## Ge4InBiSb2Te10 (Pm)
r²SCAN results
remark: doubtful: it includes the strain energy of another functional's geometry
energy of mixing from Ge2BiSbTe5 and Ge2InSbTe5 in the Cm structure: 2.568 meV/atom